A Ga atom (bonded to 4 O; 2.47 Å from the defect) at interstitial H (charge +1; as a hydroxyl; nearest metals Ga at 2.4 Å, Ga at 2.5 Å, In at 2.5 Å, Ga at 2.7 Å and Ga at 3.3 Å) in amorphous InGaO_x (In/Ga = 1/5) was studied in r²SCAN (remark: such values missed their lab check; a learned potential made the glass), where its C_Q (e²qQ/h) of ⁷¹Ga equals 12.0 MHz and its EFG asymmetry parameter η equals 0.40.
Within r²SCAN, a Ga atom (bonded to 4 O; 3.53 Å from the defect) at interstitial H (charge +1; as a hydroxyl; nearest metals Ga at 2.4 Å, In at 2.8 Å, Ga at 2.8 Å, Ga at 3.0 Å and In at 3.1 Å) in amorphous 1:4:1 indium-gallium-zinc oxide (remark: such values missed their lab check; a learned potential made the glass) is found to have a C_Q (e²qQ/h) of ⁷¹Ga of 15.8 MHz and an EFG asymmetry parameter η of 0.52.
Within HSE06 on r2SCAN geometries, a Ga atom (bonded to 3 O and 1 H; to 4 O without the defect; 1.69 Å from the defect) at an O vacancy holding one H (charge +1; as H on metal; the missing O was bonded to 3 Ga; nearest metals Ga at 1.7 Å, Ga at 1.8 Å, Ga at 2.6 Å, Ga at 3.3 Å and Ga at 3.4 Å) in amorphous GaZnO_x (Ga/Zn = 5/1) (remark: such values missed their lab check; a learned potential made the glass; includes a lasting rearrangement of the glass) is found to have a C_Q (e²qQ/h) of ⁷¹Ga of -22.9 MHz.